Simulation summary

1. BeGa2O4 (I-42d): DFT (r2SCAN) density 5.02 g/cm³, signed distance to the hull of all other phases (positive above) 43 meV/atom, cohesive energy E_c 5.28 eV atom⁻¹